compound; case; method; remark; net Mo deposition per ALD cycle at 400 °C [atoms/nm²]
thermal ALD of Mo on Mo(110) from Mo(C6H6)(CO)3, then (CH3)3CNH2; doses: 10 Pa for 2 s then 100 Pa for 10 s, with 5 s purges; a mean-field microkinetic model on RPBE//rev-vdW-DF2 (worse than guessing on published processes); "this model missed its lab check; the model has no sink for the precursor's carbon, so any that stays limits growth; unlimited, CVD-like growth from an endless supply of gas, with solid C favoured; the precursor alone deposits more if its residues can form a compound; not yet steady"; 0.48